1. Ca₂Ni₃P₄ (space group P4̄m2, #115): DFT-r2SCAN calculated energy gap 0.00 eV
2. RbZnBiF6 (space group P312): DFT-PBEsol calculated energy gap 4.43 eV
3. LaZn2AlGe (space group Imm2): WC calculated energy gap 0.00 eV
4. CsCl-type AlSc: PBEsol+SOC calculated energy gap 0.00 eV